Calculated properties

compound & space group & case & functional & result & expt. \\
\hline
HfZr5N3 & Cmmm & - & r2SCAN+rVV10 & formation energy -1.43 eV per atom & - \\
ScSeBr & Pmmn & - & HSE06 hybrid DFT & computed E$_g$ 2.37 eV & - \\
Nd$_3$TaO$_7$ (neodymium tantalum oxide) & Cmcm, orthorhombic & - & HSE06 hybrid DFT & formation energy -3.42 eV per atom & - \\
intermetallic VRh & Cmmm, orthorhombic & - & r2SCAN meta-GGA & maximum local magnetic moment 0.55 μ_B; magnetization 0.00 T; absolute DOS spin polarization at E$_F$ 0.00 %; energy by which FM order is favored over the best competing order -4 meV per magnetic atom & - \\
W2Mo3Si3 & Ibam & (310) surface & r2SCAN meta-GGA & surface energy σ 2.71 J m-2 & - \\
AgMg$_2$GaTe$_4$ (silver magnesium gallium telluride) & I$\bar{4}$2m, tetragonal & - & r2SCAN meta-GGA & bulk modulus K 41 GPa & - \\
CsCuSe$_2$ (cesium copper selenide) & P2$_1$/c, monoclinic & (100) facet & r2SCAN meta-GGA & surface energy σ 0.11 J m-2 & - \\
zinc-blende GaAs & F-43m & - & Boltzmann equation in r2SCAN+rVV10 & ratio of coherence conductivity κ$_c$ to total lattice thermal conductivity κ$_L$ at room temperature (BTE with the r2SCAN functional) 0.32 %; max-to-min anisotropy ratio of the phonon thermal conductivity at room temperature from r²SCAN BTE calculations 1.00; lowest directional κ$_L$ at room temperature (r2SCAN+vdW) 45.97 W m-1 K-1; mean relative phonon linewidth at room temperature (BTE, r2SCAN) 0.52 %; isotropic average of the lattice thermal conductivity tensor at room temperature (Boltzmann transport, r2SCAN meta-GGA) 45.97 W m-1 K-1 & thermal conductivity = 0.46 W/(cm K) (300 K) \\